Calculated properties

1. oxygen vacancy in amorphous In–Ta–O (In:Ta = 5:1), mean over sites: HSE06 (relaxed in HSE06) (remark: a learned potential made the glass; not checked against measurements) lowest one-hop vacancy diffusion barrier, q = +2 0.63 eV
2. reaction Ru(chd)(CO)3(g) + 4/3 O3(g) → Ru(s) + C6H6(g) + 3 CO2(g) + H2O(g), chd: 1,3-cyclohexadiene: ωB97M(2) with measured sublimation enthalpies (remark: the same calculation in ωB97M-V missed its lab check) heat of reaction at 298 K (ΔH) -11.65 eV
3. In-Zn-O in the amorphous phase (In:Zn at. ratio 1:2), O atom (bonded to 1 In and 3 Zn; 3.18 Å from the defect) at an O vacancy (charge +2; the missing O was bonded to 1 In and 3 Zn; nearest metals Zn at 2.5 Å, In at 2.8 Å, Zn at 2.9 Å, Zn at 3.0 Å and Zn at 3.1 Å): r2SCAN (remark: not checked against measurements; a learned potential made the glass; without the cell's charged background, about 0.2 eV higher per unit of positive charge; with the core hole its sign may differ) O 1s BE shift (initial state only) vs. mean O BE of the defect-free film 0.01 eV, initial-state O 1s core-level binding energy shift relative to the same atom in the defect-free structure 0.21 eV
4. complex of added hydrogen and a trivalent carbon center (back-bonded to three Si) near the interface in structural model 4 of SiO2-covered polar-face 4H-SiC, 0.9 Å into the 4H-SiC from interface 2, the C face, (000-1), of 4H-SiC against SiO2: r2SCAN (remark: one site in one model; this method missed its lab check) equilibrium C-H bond length, charge state 0 1.091 Å, harmonic wavenumber of the C-H stretching vibration for charge state 0 3106 1/cm, anharmonic C-H stretch vibration wavenumber, q = 0 2995 1/cm, harmonic C-D stretching-mode wavenumber in the 0 charge state 2280 1/cm, anharmonic C-D stretching frequency, charge state 0 2220 1/cm
5. α-cristobalite SiO2(101) with 4.9 single silanols per nm², band of the antisymmetric Si-C stretch of CH3 bonded to Si (mixed with the rock of CH3 bonded to Si; one mode per cell) at the reacting site before the step O-SiMe3* + ZnEt2 → O-ZnEt* + SiMe3Et (earlier: SiMe3(NMe2) binds at O-H and loses NMe2 as HNMe2), 1.6 nm² cell: PBEsol (remark: not checked against measurements; less sure, as it couples to atoms that were held; rough, from few k-points) IR band intensity per simulation cell (sum over both field directions parallel to the surface) 5.9 km/mol
6. Ge-for-Hf substitution in amorphous Hf41Si11N48, mean over sites: r2SCAN (remark: not checked against measurements; a learned potential made the glass; some hops end in hardly any well; sites were chosen for an easy hop of the host's atom) barrier to jump into a neighbouring Hf vacancy 0.65 eV
7. gaseous GeMe3(NiPr2), name: (diisopropylamino)trimethylgermane: binary-encounter-Bethe (BEB) theory on Hartree-Fock orbitals with an ωB97M-V threshold (remark: not checked against measurements) electron energy at the ionization cross section maximum 74 eV
8. perovskite-phase BaTiO3 with Bi occupying 1 of the Ba sites and Sc occupying 1 of the Ti sites in 8 formula units, one quasi-random cell, stress-free, space group R3m, pseudocubic axes a ≤ b ≤ c, single domain at 0 K and fixed strain: r2SCAN+rVV10 with PBEsol's Born charges and ε∞ (remark: this method missed its lab check; the cell is polar, so this may be a frozen ferroelectric's response) lowest principal static k-value 24.4, intermediate principal value of the static permittivity tensor 51.1, static dielectric constant κ along the highest-permittivity principal axis 51.1
9. amorphous multicomponent oxide with In, Ga and Zn cations in a mole ratio of 3:2:1, Ga atom (neighbours O at 1.85, 1.87, 1.99 and 2.26 Å; H at 1.57 Å; nearest metal Ga at 3.12 Å; 1.57 Å from the defect) at an O vacancy holding one H (charge -1; as H on metal; the missing O was bonded to 1 In, 2 Ga and 1 Zn; nearest metals Ga at 1.8 Å, Ga at 2.2 Å, In at 2.5 Å, Ga at 3.0 Å and Zn at 3.2 Å): LAK ΔSCF on r2SCAN geometries (remark: not checked against measurements; a learned potential made the glass; it may ionize in a larger cell; metals trap two of the electrons, and in HSE06 such forms are almost never as stable as charge +1; includes a lasting rearrangement of the glass; without the cell's charged background, about 0.2 eV higher per unit of positive charge) EB(Ga 2p) − ⟨EB(Ga 2p, defect-free film)⟩ -0.03 eV
10. Cl-doped cubic SrTiO3 (Pm-3m) with 1.23% of the O sites substituted (6.2×10²⁰ cm⁻³), periodic array of neutral dopants, at the undoped r2SCAN lattice, no spin-orbit coupling: LAK on r2SCAN geometries (remark: not checked against measurements; forms that distort the whole host were lower) energy shift upon doping of the lowest component of the split valence band maximum -0.053 eV, spectral weight of the lowest sublevel of the split valence band edge 64 %, shift of the second-lowest VBM sublevel (doped − undoped) -0.001 eV, spectral weight of the second-lowest sublevel of the split valence band edge 33 %
11. Al2SbAs [P-4m2], interstitial Mo, an ordered alloy: r2SCAN+rVV10 with HSE06 band edges (remark: a lower state may be missing) zero-phonon line energy E_ZPL for capture of a hole by the defect with charge 0 0.84 eV, structural relaxation energy after a defect of charge 0 captures a hole 0.09 eV, FWHM at 300 K of the luminescence from hole capture by a centre of charge 0 0.16 eV
12. an O vacancy near the interface of orthorhombic HfO2(100) on amorphous Al2O3, 2.8 Å into the orthorhombic HfO2 from interface 2, at a site bonded to 4 Hf: HISS (remark: one site in one model; the same calculation in HSE06 missed its lab check) effective Hubbard correlation energy U of the defect at charge 0 1.73 eV, effective Hubbard correlation energy U of the defect at charge -1 0.28 eV